According to r2SCAN meta-GGA, the B–Sc complex (B_C–Sc_Si) in 4H-SiC (4H host, complex of charge 0 spanning the C site (4 Si atoms 1.88–1.90 Å away) and the Si site (4 C atoms 1.88–1.89 Å away)) (remark: such values missed their lab check) has an initial-state C 1s binding-energy shift from the perfect crystal (one atom 3.6 Å from the defect's centre) of 0.40 eV.